Simulation summary

| crystal | symmetry | system | functional | remark | result |
|---|---|---|---|---|---|
| CHC(C)CH(ads) → CHCC(ads) + CH(ads) on Mo(111) | - | - | harmonic transition-state theory on optB88-vdW//rev-vdW-DF2 | the same calculation in rev-vdW-DF2 missed its lab check on barriers; the barrier may be too low, as DFT didn't follow the whole path | log10 of the forward rate constant in s⁻¹ (200 °C) 5.5; log10 of the forward rate constant in s⁻¹ (300 °C) 6.9; log10 of the forward rate constant in s⁻¹ (400 °C) 7.9; log10 of the backward rate constant in s⁻¹ (300 °C, per site at unit coverages) 3.7 |
| tetragonal moly disilicide | I4/mmm | Ta hopping between interstitial positions | r2SCAN | not checked against measurements | migration barrier (within the (001) plane) 1.59 eV; upper bound on the migration barrier (in all three dimensions) 3.67 eV; energy of the true interstitial above the lowest form, where it takes a host atom's site 0.30 eV; migration barrier as a true interstitial, never resting on a host atom's site 1.29 eV |
| tetragonal CdHf₂ | I4/mmm | r2SCAN-relaxed structure | r2SCAN | - | product ρλ of resistivity and mean free path (constant mean free path, along a) 15.5 ×10⁻¹⁶ Ω m²; product ρλ of resistivity and mean free path (constant mean free path, along c) 22.2 ×10⁻¹⁶ Ω m²; product ρλ of resistivity and mean free path (constant mean free path, from the conductivity's mean over directions) 17.2 ×10⁻¹⁶ Ω m² |
| electron-attachment-induced OH loss from gas-phase RuF₃(OH) giving RuF₃⁻ | - | - | ωB97M-V//ωB97X-D3(BJ) | not checked against measurements; a ground state's spin is unsure | thermochemical threshold energy at 0 K -0.47 eV |
| solid Rh(C6H10O)(C5H5) (C6H10O has SMILES C=CCOCC=C) | - | molecular crystal, space group P21/c, 4 formula units per primitive cell, hypothetical packing copied from the Co analogue | rev-vdW-DF2 | - | mean Rh-C bond length 2.198 Å; shortest intermolecular C-H contact 2.56 Å; shortest intermolecular O-H contact 2.46 Å; shortest intermolecular H-H contact 2.21 Å; shortest intermolecular Rh-C contact 4.01 Å |
| CH₃CO adsorbed at the Ru/Si-terminated (110) face of CsCl-type RuSi | - | - | r²SCAN+rVV10//rev-vdW-DF2 | the same calculation in rev-vdW-DF2 missed its lab check | formation energy (against CH4(g), H2O(g) and H2(g)) 2.16 eV |
| a shorted capacitor of tetragonal (P4mm) BaTiO3 (001) between Ir(001) electrodes | - | 16 cation planes thick, ending in TiO2 below and BaO above, fcc Ir strained to fit the film, abrupt single-domain model, polarized toward the top interface | RPBE on r²SCAN+rVV10 geometries | the same calculation in HSE06 missed its lab check | electron barrier (interface that the polarization points away from) 0.34 eV; electron barrier (interface that the polarization points toward) 0.81 eV; hole barrier (interface that the polarization points away from) 1.57 eV; hole barrier (interface that the polarization points toward) 1.10 eV |
| near-interface oxygen vacancy in a-Al₂O₃/a-InGa₃Zn₂O₈ | - | a-InGa₃Zn₂O₈ side, 4.0 Å from interface 1, local coordination 2 Ga + 1 In | HSE06 | one site in one model; a metastable level; the glass itself may hold the carrier; a nearby site is lower; a lower state of another sort isn't counted; not converged with the cell's size; a lower structure may be missing; this method missed its lab check; includes rebonding | vertical level above valence band of amorphous InGa3Zn2O8 (charge +1 to +2) 1.12 eV; relaxation energy after the vertical transition (charge +1 to +2) 1.62 eV; mass-weighted displacement ΔQ between the charge states (+2/+1) 13.4 amu^½ Å |
| gaseous FeCpH(CO)2⁺ | - | doublet, cation of: dicarbonyl(cyclopentadienyl)hydridoiron | ωB97X-D3(BJ) | - | zero-point energy 3.027 eV |
| gas-phase reaction VI2 → VI + I | - | - | PBE0-D3(BJ) | - | bond dissociation enthalpy at 298 K 312.3 kJ/mol; reaction entropy at 298 K and 1 bar 127 J/(mol K) |
| substrate-free HfO₂ film with a thickness of 4 cation layers, cut parallel to the (101) plane of the polar Pca21 crystal | - | bulk polarization along c, pristine surfaces | r²SCAN+rVV10 | the same calculation in HSE06 missed its lab check; the k-mesh can miss a band edge | ionisation energy (from the bulk band edge, polarization's positive face) 5.93 eV; ionisation energy (from the bulk band edge, polarization's negative face) 7.07 eV |
| InGaZnO₄ in the amorphous state | - | O atom (bonded to 1 Ga and 3 Zn; to 1 Ga and 2 Zn without the defect; 3.09 Å from the defect) at an O vacancy holding two H (charge 0; as two H on metals; the missing O was bonded to 2 Ga and 1 Zn; nearest metals Ga at 1.9 Å, Zn at 2.1 Å, Ga at 2.5 Å, Ga at 3.1 Å and Zn at 3.4 Å) | HSE06 on r²SCAN geometries | such values missed their lab check; a learned potential made the glass | quadrupole coupling C_Q of ¹⁷O 3.47 MHz |
| amorphous phase of In-Ga-Zn-O with 2:1:2 cation stoichiometry | - | defectless | HSE06 on r²SCAN geometries | such values missed their lab check, which had only other elements; a learned potential made the glass | mean size of the quadrupole coupling C_Q of ¹¹⁵In (mean over 4 quenched samples) 210 MHz; mean size of the quadrupole coupling C_Q of ¹¹⁵In (lowest of 4 quenched samples) 201 MHz; mean size of the quadrupole coupling C_Q of ¹¹⁵In (highest of 4 quenched samples) 220 MHz; scatter (1σ) of the mean size of the quadrupole coupling C_Q of ¹¹⁵In (over 4 quenched samples) 9 MHz |
| monoclinic P21/c HfO₂ co-doped with Y (12.5%) and Ta (12.5%) on the cation sublattice | - | zero stress, one Hf₂₄Y₄Ta₄O₆₄ special quasirandom structure (SQS) | r²SCAN+rVV10 | - | mean static permittivity (at fixed strain) 18.4; lowest principal static permittivity (at fixed strain) 14.9; middle principal static permittivity (at fixed strain) 19.2; highest principal static permittivity (at fixed strain) 21.1 |
| gas-phase reaction SiH3(NEt2) + NH3 → SiH3(NH2) + HNEt2 | - | - | ωB97M(2)//PBE0-D3(BJ) | not checked against measurements | reaction enthalpy at 298 K -2.7 kJ/mol |
| Pca2₁ ZrO₂ with 6.25% Ge on the cation sites | - | (111) layer under equibiaxial strain of -2%, one Zr₃₀Ge₂O₆₄ special quasi-random cell, domain-wall-free switching through Pbcm with oxygen displaced across the cation layers | PBEsol | not checked against measurements | switching barrier 117.5 meV per formula unit; energy of the reversed state relative to the start, with the dopants left in place -11.0 meV per formula unit; spontaneous polarization (half the charge switched along c) 74.0 μC/cm² |
| aqueous half-reaction [MoO2F2(H2O)2] + e⁻ ⇌ [MoOF2(OH)2]⁻ + H2O | - | - | PBE0-D3(BJ)/SMD//B3LYP-D4 with no outer waters and a literature proton hydration energy | the same calculation in ωB97M-V/SMD missed its lab check; the method's mean absolute error on like measurements is 0.38 V | standard reduction potential vs SHE 0.14 V |
| In_2 on single-layer MoS₂ | - | most favorable adsorption geometry found, cluster unreacted with the surface | r²SCAN+rVV10 | this method missed its lab check | binding energy per atom against isolated adatoms (positive if bound) 0.10 eV; energy to detach one atom as an isolated adatom 0.20 eV; binding energy per atom against free atoms (positive if bound) 1.44 eV |
| monoclinic Al₇GaN₈ | Cm | Ga-site Zr (Zr_{Ga}), ordered alloy | HSE06 | less sure for a partly filled d or f shell; a lower state may be missing; a charge may not be stable; the host's gap may be too narrow; this method missed its lab check | transition level above valence band (0/-1) 5.19 eV; transition level below conduction band (0/-1) 0.04 eV |
| bare tungsten(110) | - | 1-hexyne adsorbed, 1.13 nm² periodic slab model | transition-state theory on rev-vdW-DF2//r²SCAN+rVV10 | this method missed its lab check on desorption | Arrhenius activation energy of molecular desorption (250 °C) 4.59 eV; log10 of the rate constant of molecular desorption in s⁻¹ (150 °C) -35.4; log10 of the rate constant of molecular desorption in s⁻¹ (250 °C) -24.9; log10 of the rate constant of molecular desorption in s⁻¹ (350 °C) -17.8; log10 of the rate constant of molecular desorption in s⁻¹ (450 °C) -12.7 |
| dissociation step *CCHCHCHCHC → *CHCHCHCHC + *C on the (111) facet of Ir | - | - | harmonic transition-state theory on RPBE//rev-vdW-DF2 | - | log10 of the forward rate constant in s⁻¹ (200 °C) -3.0; log10 of the forward rate constant in s⁻¹ (300 °C) 0.1; log10 of the forward rate constant in s⁻¹ (400 °C) 2.2; log10 of the backward rate constant in s⁻¹ (300 °C, per site at unit coverages) 1.0 |
| gaseous NiCl2(NCMe) | - | name: (acetonitrile)dichloronickel | ωB97M-V without VV10//ωB97X-D3(BJ) | not checked against measurements | mean static electronic polarizability 12.9 Å³ |
| layered hexagonal GaN alloyed with Sc (8.33% of the cation sublattice), flat layers imposed | - | in-plane cell vectors of the wurtzite phase's (0001) plane scaled by +3% biaxial strain, one special quasi-random Ga₄₄Sc₄N₄₈ cell | PBEsol | not checked against measurements | lattice constant a 3.306 Å; lattice constant c 4.750 Å |
| one Cr atom on free-standing monolayer 1H-MoS2 with a 21.8° tilt boundary of pentagons and heptagons, with S-S bonds | - | where it lands, in a periodic sheet of 120 atoms | HSE06+rVV10 on r²SCAN+rVV10 geometries | the cell has a second, opposite boundary | highest filled level relative to the vacuum (on the atom's side) -5.80 eV; lowest empty level relative to the vacuum (on the atom's side) -5.42 eV |